crystal & symmetry & case & theory & result \\
\hline
MgSb$_2$ & I4/mmm & - & PBEsol & E$_f$ 0.0 eV atom⁻¹ \\
CuBi2O6 & P42/mnm & - & SevenNet-l3i5 (machine-learned potential) & elastic tensor component C$_{44}$ 16.64 GPa; Poisson's ratio (Voigt–Reuss–Hill average) 0.384; polycrystalline P-wave velocity 4.513 km s⁻¹; polycrystalline transverse sound velocity 1.955 km s⁻¹; θ$_D$ from elastic constants 276.3 K \\
AlAsGa$_3$P$_3$ & Cm & biaxial ε$_∥$ = +2.4%, (001) plane & HSE06@PBE & calculated lowest direct bandgap 1.885 eV \\
B2 NiMn & Pm-3m & - & PBE & DOS near E$_F$ (about ±0.2 eV) 0.759 states/eV per atom; mean Fermi velocity ⟨v$_F$⟩ 3.263 10⁵ m/s; spin polarization near the Fermi level -63.28 %; largest on-site spin moment 3.523 μ_B; ħω_p (directional average) 5.411 eV; product of resistivity and electron mean free path, averaged over directions 8.160 10⁻¹⁶ Ω m² \\
wurtzite CSn & - & - & PBE0 & calculated lowest direct bandgap 2.297 eV \\
ScPS4 & I-4 & - & PBEsol & effective mass of electrons 1.49 mₑ \\
CaCo$_4$Si$_4$Zr & C2/m & - & PBEsol & average volume per atom 14 Å^3/atom \\
CdTe$_2$Zn & Cm & biaxial ε$_∥$ = +3%, (001) plane & MACE-MPA-0+D3(BJ) (machine-learned potential) & E(ε) − E(0) 9.684 meV atom⁻¹; average in-plane normal stress (+ tensile, − compressive) 1.589 GPa \\